## orthorhombic NH₄At [Imm2], -2% (001) biaxial strain
N12 results
theoretical energy band gap: 3.13 eV

## CoCuAl2 [Fm-3m]
SCAN results
heat of formation: -0.45 eV atom⁻¹

## hexagonal LaIrZn [P6̄m2], uniaxial strain ε = +0.8% along [11̄00]
HSE06 results
wavenumber of the lowest-lying optical phonon at the Brillouin zone centre (negative if imaginary): 61.41 cm⁻¹

## tetragonal ZrPt₈ [I4/mmm]
HSE06 results
electronic density of states near the Fermi level (within about 0.4 eV): 0.671 states/eV per atom